First-principles data

## Ca$_3$BAsO$_3$ (P6$_3$/mmc, #194)
DFT (PBEsol) results
CBM effective mass: 0.26 m0

## ordered In$_{0.5}$Al$_{0.25}$Ga$_{0.25}$Te (C2, #5)
vdW-DF2 results
cell volume per atom: 38.9 Å³/atom